Calculated properties

- calcium zinc hydride CaZnH₄ (Cmcm): r2SCAN mean Bader basin volume (Ca) 13.9 Å³, mean Bader basin volume (Zn) 15.7 Å³, mean Bader basin volume (H) 10.7 Å³